Computed values

At the ωB97M-V//r2SCAN+rVV10 level, atomic Cl adsorbed on α-quartz SiO2(0001) with 9.7 F per nm² (coverage 0.70 per nm²) (remark: not checked against measurements) shows an adsorption energy (negative if bound) of -0.10 eV and an adsorption energy referenced to half a gas-phase Cl2 molecule of 1.15 eV.
At the RPA@PBEsol//r2SCAN+rVV10 level, SiH4 adsorbed on chlorinated m-HfO2(-111) (2.3 nm⁻² terminal Cl, 6.9 nm⁻² bridging Cl) (molecularly adsorbed at 0.76 per nm²) (remark: not checked against measurements) shows an adsorption energy (negative if bound) of -0.15 eV.
According to ωB97M-V//r2SCAN+rVV10, SiH3(NiPr2) adsorbed on hydroxylated wurtzite ZnO(10-10), with 3.0 terminal OH, 3.0 bridging OH and 3.0 H2O per nm² (coverage 0.75 per nm², intact) (remark: not checked against measurements; at best metastable, as a reacted form is lower in r2SCAN+rVV10) has an adsorption energy (negative if bound) of -0.69 eV.
At the HSE06-D3//r2SCAN+rVV10 level, CH2/Si(100)-(2×1)-Cl (one Cl bonded to each dimer atom) (molecularly adsorbed at 0.85 per nm²) (remark: not checked against measurements; distant slab atoms move, so it may depend on the cell's size; at best metastable, as a reacted form is lower in r2SCAN+rVV10) shows an adsorption energy (negative if bound) of -1.86 eV.